First-principles data

crystal; space group; case; functional; result
lanthanum iridium silicide LaIrSi3; I4mm, tetragonal; (100) face, d_slab = 6.4 Å; PBE; density of states within about 0.2 eV of the Fermi level 0.386 states/eV per atom
FeCo2 intermetallic; -; film with its surfaces parallel to the (0001) planes, roughly 12 Å in thickness, a {111} face of the cubic parent, outermost cobalt substituted with platinum; rSCAN; "density of states within about 0.2 eV of the Fermi level 0.590 states/eV per atom; spin polarisation near the Fermi level -51.05 %; largest spin moment on one atom 2.956 μB"
TaW3; Cmmm; -; vdW-DF-C09; "density of states within about 0.2 eV of the Fermi level 0.370 states/eV per atom; mean Fermi velocity 7.613 10⁵ m/s"
ZrTiSi4; Amm2; (010) surface, 7.2 Å film; LDA; density of states within about 0.2 eV of the Fermi level 0.709 states/eV per atom
rock-salt niobium(IV) carbide(001); -; d_slab = 13.3 Å; PBEsol; density of states within about 0.2 eV of the Fermi level 0.333 states/eV per atom
TiS; -; (11-20) film, about 11 Å thick, with Te for the outermost S; PW91; "density of states within about 0.2 eV of the Fermi level 0.731 states/eV per atom; spin polarisation near the Fermi level 6.88 %; largest spin moment on one atom 0.552 μB"
bcc indium metal; -; -; PBEsol; "density of states within about 0.2 eV of the Fermi level 0.471 states/eV per atom; mean Fermi velocity 14.88 10⁵ m/s"
Pt2Mo-type MoNi2(110); Immm, orthorhombic; d_slab = 8.4 Å; PBE; density of states within about 0.2 eV of the Fermi level 0.774 states/eV per atom